Calculated properties

bare amorphous HfO2, reaction Ru(tmm)(CO)3 → Ru(tmm)(CO)2* + CO (Ru(tmm)(CO)3 = tricarbonyl(trimethylenemethane)ruthenium) at a full inhibitor layer of (dimethylamino)trimethylsilane (bound by SiMe3(NMe2) → SiC3H9* + C2H6N*; 0.8 per nm²), 1.19 nm² cell, gas at 10 Pa by transition-state theory on ωB97M-V//r²SCAN+rVV10 (remark: not checked against measurements; one patch of a glass that a learned potential made; with estimated vibrations) → log10 of the net rate per site in s⁻¹, ignoring competing reactions (150 °C) -8.0, log10 of the net rate per site in s⁻¹, ignoring competing reactions (250 °C) -6.7, log10 of the net rate per site in s⁻¹, ignoring competing reactions (350 °C) -5.7